Mg2Pt2ZnIn intermetallic [P-4m2, No. 115] was studied in rMGGAC, where its electronic DOS in a window of about ±0.2 eV centered on the Fermi energy equals 0.427 states/eV per atom.